DFT results

formula  symmetry  system  functional  remark  result
Hf6 In2 N1  Fm$\bar{3}$m  (111) face  r²SCAN  on (111), next to Hf  barrier to splitting adsorbed H2 in r2SCAN 0.02 eV; transition-state energy for splitting H2 in r2SCAN -0.53 eV; energy of H2's fragments side by side in r2SCAN -2.56 eV
Al3 Pu2 Si4  Cmce  (101) face  r²SCAN  on (101), next to Al and Pu  barrier to splitting adsorbed H2 in r2SCAN 0.18 eV; barrier to splitting gaseous H2 in r2SCAN 0.029 eV; energy of H2's fragments side by side in r2SCAN -0.33 eV; transition-state energy for splitting H2 in r2SCAN 0.03 eV